| Formula | Space group | System | Method | Calculated VBM–CBM gap [eV] |
|---|---|---|---|---|
| CoCu2Al | C2/m | (010) surface, 8.1 Å film | hybrid DFT (HSE06) | 0.00 |